{"formula": "K3Cl2Br", "sg": "P-3m1", "case": "+1% isotropic strain within the (0001) plane", "xc": "CHGNet 0.3.0 (machine-learned potential)", "lowest optical phonon at the zone centre (negative if imaginary) [cm⁻¹]": 70.54}
{"formula": "MgLi2", "sg": "Fd-3m", "case": "+1% isotropic strain within the (001) plane", "xc": "DFT-PBEsol", "remark": "doubtful", "lowest optical phonon at the zone centre (negative if imaginary) [cm⁻¹]": 40.36}